{"formula": "Sr3CaS4", "sg": "P4/mmm", "xc": "r2SCAN+rVV10", "maximum phonon wavenumber [cm^-1]": 322, "highest zone-center longitudinal optical phonon frequency [cm^-1]": 322, "DOS-weighted average phonon frequency ω_av [cm^-1]": 171, "first-moment Debye temperature [K]": 328, "widest phononic band gap [cm^-1]": 0, "zero-point vibrational energy [meV/atom]": 31.8}
{"formula": "CuAuF6", "sg": "R-3", "xc": "r²SCAN", "maximum phonon wavenumber [cm^-1]": 577, "highest zone-center longitudinal optical phonon frequency [cm^-1]": 577, "DOS-weighted average phonon frequency ω_av [cm^-1]": 260, "first-moment Debye temperature [K]": 499, "widest phononic band gap [cm^-1]": 0, "zero-point vibrational energy [meV/atom]": 48.4}
{"formula": "CaBi2Ta2O9", "sg": "Cmc21", "xc": "r²SCAN", "maximum phonon wavenumber [cm^-1]": 902, "DOS-weighted average phonon frequency ω_av [cm^-1]": 323, "first-moment Debye temperature [K]": 620, "widest phononic band gap [cm^-1]": 10, "zero-point vibrational energy [meV/atom]": 60.1, "isochoric specific heat capacity (298 K) [J/(g K)]": 0.288}
{"formula": "Li2VO2(PO4)", "sg": "Pna21", "xc": "r²SCAN", "maximum phonon wavenumber [cm^-1]": 1180, "highest zone-center longitudinal optical phonon frequency [cm^-1]": 1180, "DOS-weighted average phonon frequency ω_av [cm^-1]": 466, "first-moment Debye temperature [K]": 895, "widest phononic band gap [cm^-1]": 259, "zero-point vibrational energy [meV/atom]": 86.8}